Computed values

- orthorhombic Mn4MoSiC (Cmc2_1): PBE largest atomic spin magnetic moment 2.650 μB
- alpha-manganese sulfide, -1.2% biaxial strain in the (001) plane: revPBE (remark: not the ground state) theoretical energy gap 0.0 eV
- hexagonal MnCaS3 (P6_3mc): MACE-MPA-0 (machine-learned potential) formation energy from the elements -1.0 eV per atom
- GaN (P63/mmc): PBEsol theoretical energy gap 1.2 eV [observed: GaN (phase not stated): band gap 3.4 eV (direct, approximate)]